Simulation summary

MnRh2Se4 (space group Fd-3m) by r2SCAN => high-frequency edge of the phonon DOS 259 1/cm, maximum longitudinal phonon frequency at the Gamma point 256 1/cm, phonon band center 177 1/cm, Debye temperature from the first moment of the phonon density of states 340 K, width of the widest forbidden frequency range between phonon bands 0 1/cm, zero-point energy (ZPE) 33.0 meV atom⁻¹
tetragonal EuHBr (space group P4/nmm, no. 129) by r²SCAN and HSE06 => strongest IR peak position 782 1/cm, band strength A of the most intense IR absorption 1822 km/mol, total infrared absorption intensity 2725 km/mol, maximum polar-mode LO frequency ω_LO 1012 1/cm
α-AgGaO2 (space group R-3m), electrons by HSE06 + spin-orbit coupling => S (600 K, doping 1e+18 cm⁻³) -461 μV K⁻¹, S (600 K, doping 1e+19 cm⁻³) -267 μV K⁻¹, S (600 K, doping 1e+20 cm⁻³) -103 μV K⁻¹
monoclinic PdS2O7 (space group P21/c, no. 14) by r2SCAN (remark: without LO-TO splitting) => highest-frequency Γ mode without LO–TO splitting 1294 1/cm
SrSnF4 (space group P4/nmm), electrons by r²SCAN + spin-orbit coupling => S (600 K, doping 1e+18 cm⁻³) -638 μV K⁻¹, S (600 K, doping 1e+19 cm⁻³) -439 μV K⁻¹, S (600 K, doping 1e+20 cm⁻³) -241 μV K⁻¹, S (600 K, doping 1e+21 cm⁻³) -62 μV K⁻¹
orthorhombic BiBaO2I (space group Cmcm, no. 63) by r2SCAN => energy above the convex hull 0.0 meV atom⁻¹, cohesive energy 4.27 eV atom⁻¹, crystallographic density D_x 6.56 g cm⁻³, formation energy per atom including spin-orbit coupling -1.937 eV atom⁻¹
ZnNiFeF6 (space group P42nm) by r²SCAN+U and HSE06 (remark: signs depend on the cell's orientation) => piezoelectric coefficient d15 0.0 pC/N, piezoelectric coefficient d31 0.0 pC/N, piezoelectric coefficient d33 0.0 pC/N
rhombohedral La4Ca3O9 (space group R3, no. 146), mobile electrons by HSE06 + spin-orbit coupling => largest ratio of power factor to scattering time at 300 K 2.9 ×10¹⁰ W/(m K² s), largest ratio of power factor to scattering time at 600 K 7.6 ×10¹⁰ W/(m K² s), largest ratio of power factor to scattering time at 900 K 12 ×10¹⁰ W/(m K² s)
tetragonal Ba2OTe (space group P4/nmm, no. 129), temperature: 600 K by r²SCAN+rVV10 => lattice component of thermal conductivity (κ_l) 1.4 W m-1 K-1, isotopically pure lattice thermal conductivity 1.4 W m-1 K-1, κ_L at 100 nm grain size 1.3 W m-1 K-1, thermal diffusivity due to phonons 1.1 mm²/s, C_V 1.29 MJ/(m³ K), specific-heat-weighted anharmonic phonon linewidth in percent of frequency 6.7
rhombohedral TiPdF6 (space group R-3, no. 148), temperature: 300 K by r2SCAN => intragrain lattice thermal conductivity along a for a grain size of 100 nm 3.2 W m-1 K-1, lattice contribution to the thermal conductivity along b within one grain of size 100 nm 3.2 W m-1 K-1, lattice thermal conductivity along the c axis within a single 100 nm grain 4.3 W m-1 K-1
hexagonal ScSrSi4N7 (space group P63mc, no. 186), temperature: 300 K by r2SCAN => cubic-to-harmonic force ratio in percent at classical thermal displacements 12, percent 4-phonon contribution to τ⁻¹ of heat-carrying phonons 9, percentage of κ_lat carried by phonon coherences 3
monoclinic HfAg2Ba2Se5 (space group C2/m, no. 12) by r²SCAN + spin-orbit coupling (remark: The undoped crystal's own electrons and holes change the coefficient by 10 μV/K or more up to 10¹⁸ per cm³ at 600 K and up to 10¹⁹ at 900 K, and the second set's often at heavier doping and lower temperature too. Those values, of which some even have their sign reversed, hang on the gap, and on giving electrons and holes the same relaxation time. r2SCAN usually makes a gap too narrow. HSE06 gives these bands a gap of 0.85 eV) => undoped Seebeck coefficient at 300 K 19 μV K⁻¹, undoped Seebeck coefficient at 600 K -32 μV K⁻¹, undoped Seebeck coefficient at 900 K -62 μV K⁻¹
MgFeV(P2O7)2 (space group P1) by r²SCAN+U => √⟨u²⟩ per Cartesian component for Mg at 298 K 0.091 Å, √⟨u²⟩ per Cartesian component for Fe at 298 K 0.076 Å, √⟨u²⟩ per Cartesian component for V at 298 K 0.071 Å, √⟨u²⟩ per Cartesian component for P at 298 K 0.074 Å, √⟨u²⟩ per Cartesian component for O at 298 K 0.098 Å
monoclinic AgSrF4 (space group C2/m, no. 12) by r2SCAN => vibrational Helmholtz energy A_vib at 50 K 40 meV atom⁻¹, vibrational Helmholtz energy A_vib at 100 K 37 meV atom⁻¹, vibrational Helmholtz energy A_vib at 200 K 21 meV atom⁻¹, vibrational Helmholtz energy A_vib at 298 K -4 meV atom⁻¹, vibrational Helmholtz energy A_vib at 600 K -123 meV atom⁻¹, vibrational Helmholtz energy A_vib at 1000 K -340 meV atom⁻¹
tetragonal HoB2C2 (space group P4/mbm, no. 127) by r²SCAN + spin-orbit coupling (remark: The undoped crystal's own electrons and holes change the coefficient by 10 μV/K or more up to 10²¹ per cm³ at 300 K, up to 10²¹ at 600 K and up to 10²¹ at 900 K, and the second set's often at heavier doping and lower temperature too. Those values, of which some even have their sign reversed, hang on the overlap, and on giving electrons and holes the same relaxation time. r2SCAN can close a real gap. In the DFT code and without spin-orbit coupling, HSE06 gives these bands no gap) => undoped thermopower at 300 K with ∇T along a -2 μV K⁻¹, undoped thermopower at 600 K with ∇T along a -3 μV K⁻¹, undoped thermopower at 900 K with ∇T along a -5 μV K⁻¹, intrinsic S_cc(300 K) -12 μV K⁻¹, intrinsic S_cc(600 K) -23 μV K⁻¹, intrinsic S_cc(900 K) -29 μV K⁻¹
orthorhombic HfLaO2N (space group I212121, no. 24) by r2SCAN (remark: signs depend on the cell's orientation) => piezoelectric coefficient d14 -2.1 pC/N, piezoelectric coefficient d25 -3.6 pC/N, piezoelectric coefficient d36 -9.6 pC/N
orthorhombic GaBF4 (space group Pnma, no. 62), mobile electrons by r²SCAN + spin-orbit coupling => S (600 K, doping 1e+18 cm⁻³) -635 μV K⁻¹, S (600 K, doping 1e+19 cm⁻³) -437 μV K⁻¹, S (600 K, doping 1e+20 cm⁻³) -245 μV K⁻¹, S (600 K, doping 1e+21 cm⁻³) -96 μV K⁻¹
monoclinic ZnSr2SbN (space group P21/m, no. 11) by r2SCAN => temperature coefficient of the conduction band edge at 300 K (fixed lattice) -0.17 meV/K, ZPR_c at fixed lattice constants -45 meV, fixed-lattice ΔE_CBM(300 K) -80 meV
monoclinic YLiO2 (space group P21/c, no. 14), p-type transport by HSE06 + spin-orbit coupling => S (300 K, doping 1e+18 cm⁻³) 733 μV K⁻¹, S (300 K, doping 1e+19 cm⁻³) 535 μV K⁻¹, S (300 K, doping 1e+20 cm⁻³) 342 μV K⁻¹, S (300 K, doping 1e+21 cm⁻³) 167 μV K⁻¹
BaSe2O5 (space group P21/c) by r2SCAN => pressure dependence ∂ν_i/∂P of the highest-frequency vibration 5.3 cm-1/GPa, mode Grüneisen parameter of the highest-frequency phonon 0.23, minimum mode Grüneisen parameter γ_min (ω ≥ 50 cm-1) -0.05, B_0 38 GPa
rhombohedral AlNiBi2O6 (space group R3, no. 146), temperature: 600 K by r²SCAN+U => intragrain lattice thermal conductivity along a for a grain size of 100 nm 1.9 W m-1 K-1, lattice contribution to the thermal conductivity along b within one grain of size 100 nm 1.9 W m-1 K-1, lattice thermal conductivity along the c axis within a single 100 nm grain 1.6 W m-1 K-1
tetragonal LuOBr (space group P4/nmm, no. 129) by r²SCAN+rVV10 and r²SCAN => electron polaron coupling constant α 2.93, polaron binding energy for electrons 91 meV, polaron-renormalized electron effective mass 1.1 m₀, hole Fröhlich coupling constant 4.65, stabilisation energy of the hole polaron 151 meV, effective LO phonon energy ħω_LO 30 meV
cubic FeBa2SbO6 (space group Fm-3m, no. 225), temperature: 600 K by r²SCAN+U => lattice component of thermal conductivity (κ_l) 3.6 W m-1 K-1, isotopically pure lattice thermal conductivity 3.6 W m-1 K-1, κ_L at 100 nm grain size 2.8 W m-1 K-1, thermal diffusivity due to phonons 1.2 mm²/s, C_V 2.94 MJ/(m³ K), specific-heat-weighted anharmonic phonon linewidth in percent of frequency 4.6
monoclinic Ga2Sr3P4 (space group C2/c, no. 15), temperature: 300 K by r2SCAN => κ_L,a 2.4 W m-1 K-1, κ_L along b 2.4 W m-1 K-1, c-axis lattice thermal conductivity 2.2 W m-1 K-1